Simulation summary

* gas-phase oxygen atom transfer reaction Pt(CH₂CHCH₂)₂ + N₂O → PtO(CH₂CHCH₂)₂ + N₂: ωB97X-D3(BJ) (remark: a species has a lower, rearranged form) distance between the newly bonded Pt and O atoms in the first product 1.76 angstrom, Mayer bond order of the new Pt-O bond in the first product 1.59, Hirshfeld partial charge on the Pt atom of the first product 0.48 e